First-principles data

## Ni3GaSb (P-6m2), (0001) surface, slab: large
r2SCAN results
H adsorption energy (r2SCAN): -0.29 eV

## Pd4Pt9Hg4Bi10 (P-1)
r2SCAN+rVV10 results
average volume per atom: 21.8 Å3/atom